Simulation summary

Task: estimate the PBEsol on HSE06 geometries result for C on the B site complexed with C on the N site in h-boron nitride (space group P6_3/mmc) (at the measured lattice, charge -1, spin 1/2, about C2v symmetry, nucleus: B with 3 N at 1.44 to 1.46 Å, 4.35 Å from the atom with the most spin).
Answer: isotropic ¹¹B hyperfine coupling constant 1.06 MHz, dipolar hyperfine coupling T of ¹¹B (A∥ = a_iso + 2T) 0.90 MHz, nuclear quadrupole coupling constant of ¹¹B 3.34 MHz and Voronoi spin population of the atom 0.013 electrons